[DFT-PBEsol] ordered In0.8Ga0.2As (#82), (100) surface, 14.2 Å thick: surface formation energy = 0.79 J/m²
[DFT-HSE06] MgPd4Pt4 (#139): calculated bandgap energy = 0.00 eV
[MACE-MPA-0 (machine-learned potential)] C2TaZr (#12), (010) surface, 6.4 Å thick: surface formation energy = 2.93 J/m²
[DFT-PBEsol] CaIrP (#198), (001) surface, 12.3 Å thick: electron work function = 3.93 eV
[DFT-r2SCAN] In3MgPd4 (#139): density of states within about 0.4 eV of the Fermi energy = 0.326 states/eV per atom
[DFT-HSE06] I2Sr (#61): calculated bandgap energy = 4.88 eV
[DFT-HSE06] CdGeO4Zn (#8), neutral fluorine at an interstitial site, pure-element reservoirs, 28-atom supercell (remark: doubtful: it includes the strain energy of another functional's geometry): formation energy E_f = 0.24 eV
[r2SCAN+SOC] Sc5GeSe2S3 (C2/m): enthalpy of formation = -1.92 eV/atom
[DFT-HSE06] BCuIr (#43), (100) surface, 8.6 Å thick (remark: doubtful: it includes the strain energy of another functional's geometry): surface formation energy = 2.23 J/m²
[DFT-HSE06] AsCZr3 (#63), (110) surface, 13.3 Å thick: density of states within about 0.2 eV of the Fermi energy = 0.452 states/eV per atom
[DFT-r2SCAN] Ti6CuAl5 (Cmmm), Hf substituting for Ti (next to 6 Al, 2 Cu and 4 Ti), 1 in 18: density of states within about 0.4 eV of the Fermi energy = 0.845 states/eV per atom
[WC] K2O3SW (#2), substitutional phosphorus on the sulfur site, 1 out of 4 (remark: doubtful: it includes the strain energy of another functional's geometry): substitution energy = 3.01 eV
[HISS] BrI2La, substitutional selenium on the bromine site in a sheet, 1 out of 8: ionisation energy = 7.25 eV
[DFT-HSE06] IrPdSi2 (P21/m), (001) surface, 12.1 Å film: calculated bandgap energy = 0.00 eV
[DFT-HSE06] BeCd2SeTe2 (#44): unit-cell parameter a = 4.231 Å, b-axis length = 4.289 Å, c = 18.82 Å, D_calc = 5.524 g/cm³, mean nearest-neighbour distance = 2.585 Å, min. internuclear distance = 2.385 Å
[DFT-r2SCAN] Mg5Rh4In (P4/mmm), (110) surface, 8.8 Å film: mean nearest-neighbour distance = 2.674 Å, height difference between the highest and lowest nuclei in the film = 7.153 Å, min. internuclear distance = 2.593 Å
[DFT-HSE06] Cu5Si (#189), neutral copper vacancy defect (next to 9 Cu and 3 Si), supercell of 36 atoms, under silicon-rich conditions (remark: doubtful: it includes the strain energy of another functional's geometry): formation energy E_f = 0.77 eV
[OFR2] Pt6PdSn (P4/mmm), neutral Pt vacancy (next to 4 Pd and 8 Pt), 32-atom cell: density of states within about 0.4 eV of the Fermi energy = 1.038 states/eV per atom
[MACE-MPA-0 (machine-learned potential)] SSiSr3 (#74): Debye temperature from elastic wave velocities = 165.7 K
[DFT (LDA)] AuRb3Sn4 (#59), (100) surface, 10.6 Å thick: electron affinity = 2.66 eV
[DFT-r2SCAN] CoO6Sr2Ta (#225), substitutional manganese on the cobalt site, 1 out of 4: total spin magnetic moment of the cell = 14 μ_B, largest on-site spin moment = 2.956 μ_B
[HSEsol] Au6CuPd (#123): density of states within about 0.4 eV of the Fermi energy = 0.246 states/eV per atom
[r2SCAN+rVV10] GeSbSe (C2/m), sheet, 2 layers: calculated bandgap energy = 0.44 eV
[DFT-r2SCAN] Ga4IrRh2Sr (#166), (10-10) surface, 6.1 Å thick: mean nearest-neighbour distance = 2.539 Å, height difference between the highest and lowest nuclei in the film = 4.884 Å, min. internuclear distance = 2.370 Å